Simulation summary

HSE06 hybrid DFT run on Ca3Pt2Ni7 (R-3m) finished: density of states within about 0.4 eV of the Fermi level = 0.312 states/eV per atom, spin polarisation near the Fermi level = -20.90 %, largest spin moment on one atom = 0.673 μB
LDA+U run on vanadyl molybdate (P4/n), tungsten-for-molybdenum substitution (W(Mo)), site fraction 1/4 finished: density of states within about 0.4 eV of the Fermi level = 0.004 states/eV per atom, largest spin moment on one atom = 0.956 μB
BEEF-vdW run on TiIrCo4 (F-43m) finished: density of states within about 0.4 eV of the Fermi level = 1.218 states/eV per atom, spin polarisation near the Fermi level = -57.35 %, largest spin moment on one atom = 1.506 μB
MS-B86bl run on iron monosilicide (Pm-3m), tin-for-iron substitution (Sn(Fe)), 25% Sn doping finished: density of states within about 0.4 eV of the Fermi level = 0.566 states/eV per atom
rev-vdW-DF2 run on Ta6VRu (I4/mmm), silver-for-ruthenium substitution (Ag(Ru)), site fraction 1/4 finished: density of states within about 0.4 eV of the Fermi level = 0.973 states/eV per atom
r2SCAN+rVV10 run on Ni7Sn (Fm-3m), neutral Ni vacancy (next to 12 Ni), 32-atom cell finished: density of states within about 0.4 eV of the Fermi level = 0.949 states/eV per atom, spin polarisation near the Fermi level = -64.84 %, net spin moment of the cell = 14.43 μB, largest spin moment on one atom = 0.963 μB
SOGGA run on Sc2Ge (P4/nmm), bismuth-for-germanium substitution (Bi(Ge)), site fraction 1/8 finished: density of states within about 0.4 eV of the Fermi level = 0.894 states/eV per atom
BEEF-vdW run on Ca4Ni (R-3m), Co substituting for Ni, 1 in 7 finished: density of states within about 0.4 eV of the Fermi level = 0.768 states/eV per atom
HSE06 hybrid DFT run on Zr2NbRh (P4/mmm), nickel-for-rhodium substitution (Ni(Rh)), site fraction 1/8 finished: density of states within about 0.4 eV of the Fermi level = 0.751 states/eV per atom
GFN1-xTB (tight binding) run on Ti2MoS6, 2D sheet (remark: doubtful: the average over energy may be far from the value at the Fermi level itself, and can even change the other way) finished: density of states within about 0.4 eV of the Fermi level = 0.889 states/eV per atom
r2SCAN-L run on SrSb2 (P2_1/m), zirconium-for-strontium substitution (Zr(Sr)), site fraction 1/8 finished: density of states within about 0.4 eV of the Fermi level = 0.330 states/eV per atom
BLYP run on Hf6MnSn2 (P-62m), bismuth-for-tin substitution (Bi(Sn)), site fraction 1/6 finished: density of states within about 0.4 eV of the Fermi level = 0.936 states/eV per atom
HSE06 hybrid DFT run on Nb8Al (Fmmm), zirconium-for-niobium substitution (Zr(Nb)) (next to 2 Al and 12 Nb), 12.5% Zr doping finished: density of states within about 0.4 eV of the Fermi level = 0.830 states/eV per atom
HSE06 hybrid DFT run on Li2BaMg2Si2 (R-3m) finished: density of states within about 0.4 eV of the Fermi level = 0.074 states/eV per atom
optB88-vdW run on LaRh6Ge4 (P-6m2) finished: density of states within about 0.4 eV of the Fermi level = 0.417 states/eV per atom
r2SCAN meta-GGA run on MnAuCuAl (F-43m), neutral aluminum vacancy defect (Vac(Al)), 32 atoms per supercell finished: density of states within about 0.4 eV of the Fermi level = 0.344 states/eV per atom, spin polarisation near the Fermi level = -22.04 %, net spin moment of the cell = 32.43 μB, largest spin moment on one atom = 4.091 μB